Calculated properties

r2SCAN predicts that the (11-20) facet of Ca3Au4 in R-3, no. 148 (top layer Ca, then Au) has a workfunction of 2.76 eV.